[DFT (PBEsol)] SnHfO4 in P21/m, monoclinic, +1% (010) biaxial strain: distance from Hf to its farthest first-shell neighbor = 2.351 angstrom, out-of-plane strain ε⊥ for the (010) orientation = -0.767 %
[DFT (LDA)] VHfO4 in Pmc21, orthorhombic, uniaxial [001] strain of +1%: distance from Hf to its farthest first-shell neighbor = 2.089 angstrom
[DFT (LDA)] NbZrHf2O8 in Pmm2, orthorhombic, +2.4% (010) biaxial strain: distance from Hf to its farthest first-shell neighbor = 2.399 angstrom, out-of-plane strain ε⊥ for the (010) orientation = -1.779 %
[DFT (PBEsol)] NbZr2HfO8 in Pmm2, orthorhombic, uniaxial [100] strain of -1.5%: distance from Hf to its farthest first-shell neighbor = 2.064 angstrom, average transverse strain = 0.515 %